Calculated properties

We ran PBEsol on BaSrSn2S4 in P2/m and found that its heat of formation is -1.27 eV atom⁻¹.